{"formula": "gaseous GaMe2(nPr)", "case": "name: dimethyl(propyl)gallium", "xc": "CCSD(T)//ωB97X-D3(BJ)", "vertical ionization energy [eV]": 9.15}